Computed values

compound & case & functional & remark & result \\
\hline
a free-standing (111) film of 8 cation layers cut from polar orthorhombic (Pca21) Hf0.5Zr0.5O2 & polar axis c, Hf and Zr in alternate planes, in-plane lattice relaxed, with areas as cut, bare & r²SCAN+rVV10 & not checked against measurements & average bond length d_avg of O coordinated to 2 metal atoms at the surface with positive polarization charge 2.02 Å; average q_Bader of O bound to 2 cations (P+ face) -1.28 e; average bond length d_avg of O coordinated to 3 metal atoms at the surface with positive polarization charge 2.17 Å; average q_Bader of O bound to 3 cations (P+ face) -1.34 e; average bond length d_avg of O coordinated to 4 metal atoms at the surface with positive polarization charge 2.18 Å; average q_Bader of O bound to 4 cations (P+ face) -1.35 e \\
free-standing HfO2 slab (parent phase: polar orthorhombic Pca21, orientation: (111), cation layers: 3) & polar along c, added OH⁻/H⁺ ion pairs at 1 per 45 Å² cell, anion on the positive face and cation on the negative & r²SCAN+rVV10 & not checked against measurements & avg. O bond length (O CN = 2, negative polar face) 2.00 Å; avg. O Bader charge (bound to 2 cations, negative polar face) -1.28 e; avg. O bond length (O CN = 3, negative polar face) 2.14 Å; avg. O Bader charge (bound to 3 cations, negative polar face) -1.33 e; avg. O bond length (O CN = 4, negative polar face) 2.17 Å; avg. O Bader charge (bound to 4 cations, negative polar face) -1.33 e \\